First-principles data

compound & system & functional & remark & result \\
\hline
bare amorphous InGaZnO4 & C atom (in C2H5S; bonded to 2 H, C and S) of reacted EtSH (split into C2H5S (on Zn) and H (on O)), coverage 0.86 per nm² & r2SCAN on r2SCAN+rVV10 geometries & one small patch, and a learned potential made the glass; other products may be lower & Q_Bader of C (ground state) -0.04 e; atoms-in-molecules (AIM) charge on C with the core vacancy present and its charge counted -1.05 e; Bader electrons gained by the adsorbate upon core-hole creation (overestimates the charge transfer) 0.23 \\
t-Hf0.5Zr0.5O2 (101) slab in vacuum (P42/nmc, 6 cation layers) & indexed on a 3.6 × 3.6 × 5.2 Å cell, Hf and Zr in alternate planes, bare, doped with 1 Sr for Hf and 1 O vacancy per 45 Å² cell, dopants in the middle layers & LDA on r2SCAN+rVV10 geometries & not checked against measurements; the doped film is only metastable & doping reaction energy (reactant: rock-salt SrO, by-product: monoclinic HfO2) 1.197 eV per Sr; magnitude of the doping-induced change in the vacuum-level step 0.12 eV \\